Calculations on intact adsorbed NH3 on bare (110)-oriented tungsten surface (coverage 0.88 × 10¹⁴ cm⁻²) with r2SCAN on r2SCAN+rVV10 geometries yield an electron work function (EWF) with adsorbate of 4.08 eV. With r2SCAN on r2SCAN+rVV10 geometries, we obtain for intact adsorbed TiBr4 on bare (111)-oriented rhodium surface (coverage 1.01 × 10¹⁴ cm⁻²) (remark: partly dissociated, with a bond stretched by over 18%) an electron work function (EWF) with adsorbate of 4.70 eV.